Calculated properties

- Ba3IrZn2 (space group Pnma): DFT (r2SCAN) iridium electric field gradient (V_zz) 15.2 ×10²¹ V/m², asymmetry parameter of the electric field gradient at Ir 0.08, absolute value of the nuclear quadrupole coupling constant of iridium 299 MHz, highest-frequency Ir NQR line 150 MHz